* m-hafnium oxide, (N_O–Nb_Hf) defect complex, charge -1, spin 1/2, on the O site with 4 Hf at a mean 2.20 Å, about C1 symmetry, nucleus: Hf with 6 O at 2.06 to 2.25 Å and 1 N at 2.12 Å, 3.34 Å from the atom with the most spin, mean of 2 alike: PBEsol on HSE06 geometries (remark: hardly checked against measurements for such a metal; the isotropic part lacks core polarization) Hf-177 isotropic HFCC 19.4 MHz, ¹⁷⁷Hf dipolar HFC A_dip (A∥ = A_iso + 2A_dip) -0.51 MHz